DFT results

VTaMo₂O₁₀ (space group P4mm, tetragonal), W_Mo, substitution level 1/4 by GGA-PBEsol => electronic density of states near the Fermi level (within about 0.4 eV) 0.267 states/eV per atom, degree of spin polarisation around EF -4.84 %, total spin moment ms of the cell 1.397 μ_B, max. atomic spin moment ms 0.484 μ_B
CaTi2O4-type magnesium aluminate, C_O (next to 3 Al), substitution level 1/24 by DFT-LDA => total spin moment ms of the cell 2 μ_B, max. atomic spin moment ms 1.428 μ_B
Ti₂ZrMoC₄(112̄0) surface (space group R3m, rhombohedral), 4.7 Å slab by PBEsol+DMFT => largest screened d-shell local moment in the paramagnetic phase 0.126 μ_B, maximum short-time (τ = 0) d-shell moment 1.734 μ_B, quasiparticle mass enhancement factor m*/mb 1.066
NbNiSi(100) surface (space group P4/nmm, tetragonal), 8.8 Å slab by r²SCAN => γ_surf 2.87 J m-2
PtAuB₂ (space group F222, orthorhombic) by r²SCAN (remark: doubtful: two programs disagree under PBEsol) => reflectivity at 589 nm 38.52 %, index of refraction at 193 nm 1.673
V₃Pd₂ (space group I4/mmm, tetragonal), Ta_V (13-fold site), substitution level 1/15 by r²SCAN-L => electronic density of states near the Fermi level (within about 0.4 eV) 0.900 states/eV per atom
HfTe (space group I41md) by r²SCAN => lattice parameter a 3.783 angstrom, unit-cell edge length c 13.08 angstrom, mass density 10.86 g/cc, mean NN distance 2.887 angstrom, avg. distance from Te to its 6 NNs 2.888 angstrom
gold difluoride (AuF₂) (space group Cmce, orthorhombic), 2D form, 2L by r²SCAN+D4 => cleavage energy 0.39 J m-2
Mg4TeSeS10 (space group P-1) by revTPSS (remark: doubtful: it includes the strain energy of another functional's geometry) => excess enthalpy over a mechanical mixture of C2/c Mg₂TeS₅ and C2/c Mg₂SeS₅ -1.351 meV atom⁻¹
PdCu₄(010) surface (space group C2/m, monoclinic), 7.3 Å slab by PET-OMat-S (machine-learned potential) => γ_surf 1.57 J m-2
AuSnSb (space group F4̄3m, cubic), neutral Sn_Au, 24-atom simulation cell, with respect to the elemental phases by DFT-LDA (remark: doubtful: it includes the strain energy of another functional's geometry) => energy of formation 0.58 eV
half-Heusler MgCuSb by GGA-PBEsol => electronic density of states near the Fermi level (within about 0.4 eV) 0.141 states/eV per atom
Sc₄RhInGa₂ (space group R3̄m, rhombohedral) by r²SCAN+SOC => electronic density of states near the Fermi level (within about 0.2 eV) 0.450 states/eV per atom
Te5S (space group P1) by r²SCAN+D3(BJ) (remark: doubtful: the cell and its end members may not have kept one structure) => mixing enthalpy (reference states: S and Te, both in space group P3221) 21.32 meV atom⁻¹
TiNbZnSn (space group Pmmm, orthorhombic), neutral Sn_Ti, 32-atom simulation cell, with respect to the elemental phases by r²SCAN => energy of formation 1.85 eV
La₄LuScO₉ (space group Cm, monoclinic), Cl_O (site 1 of 9), substitution level 1/18 by MACE-MPA-0 (machine-learned potential) => energy of substitution 1.80 eV
In4As3Sb (space group I-42m), neutral As vacancy (site 1 of 2), 32-atom cell by rMS-RPBEl => calculated highest occupied to lowest unoccupied eigenvalue gap 0.000 eV
Nb3S4 (space group P63/m), Ti substituting for Nb, 1 in 12 by r²SCAN => energy of substitution -0.70 eV
CsAgTeCl₆(112̄0) surface (space group P312, trigonal), 3.5 Å slab by r²SCAN => ionization energy 6.10 eV
MgPb₃Se₂Te₂ (space group R3m, rhombohedral), neutral Pb_Te (next to 6 Pb), 32-atom host supercell by HISS => calculated maximum gap around the Fermi energy 0.294 eV, calculated highest occupied to lowest unoccupied eigenvalue gap 0.000 eV, total spin moment ms of the cell 2 μ_B, max. atomic spin moment ms 0.581 μ_B
SrAu₈Ag₃ (space group Cm, monoclinic) by r²SCAN => lattice parameter a 9.535 angstrom, lattice constant b 5.498 angstrom, unit-cell edge length c 9.651 angstrom, β (conventional cell) 109.3 degrees
Ni₅Ga₄Al(101) surface (space group P4/mmm, tetragonal), 8.5 Å slab by r²SCAN+rVV10 => calculated band-gap energy 0.00 eV
Cs₂PbF₂Cl₂ (space group I4/mmm, tetragonal) by r²SCAN+SOC (remark: doubtful: it includes the strain energy of another functional's geometry) => ΔHf -2.32 eV atom⁻¹
NiAu2Zn (space group P4/mmm), neutral N interstitial, 32-atom cell, from the pure elements by optB86b-vdW (remark: doubtful: it includes the strain energy of another functional's geometry) => energy of formation 1.88 eV
InAl2As2Sb (space group I-4m2), (100) surface, 6.3 Å film by HSE => calculated band-gap energy 0.62 eV
U4Ir4GaSn (space group P4/m) by GGA-PBEsol => atomic volume 19.6 Å3/atom
HfPd₂Cu(100) surface (space group I4/mmm, tetragonal), 9.8 Å slab by r²SCAN => mean NN distance 2.734 angstrom, film thickness t from the outermost nuclear positions 7.898 angstrom, closest atom–atom distance 2.708 angstrom
MgCd₅Te₆ (space group P4̄m2, tetragonal), Cl_Te (site 1 of 3), substitution level 1/12 by r²SCAN (remark: doubtful) => total spin moment ms of the cell 0.259 μ_B, max. atomic spin moment ms 0.019 μ_B
Cd₇S₂Te₅ (space group R3m, rhombohedral), neutral V_Cd (site 1 of 7), 42-atom host supercell by GGA-PBEsol (remark: doubtful) => total spin moment ms of the cell 0.273 μ_B, max. atomic spin moment ms 0.058 μ_B
Cd₂SnBr₆ (space group C2/m, monoclinic), Hg_Cd, substitution level 1/8 by r²SCAN+rVV10 (remark: doubtful: it includes the strain energy of another functional's geometry) => energy of substitution 1.58 eV
PuI3 (space group Cmcm), sheet, 1 layer by MVS => ionization energy 6.04 eV
hexagonal Ti₃Sn, Pb_Sn, Pb doping level: 16.7% by HSE => electronic density of states near the Fermi level (within about 0.4 eV) 0.772 states/eV per atom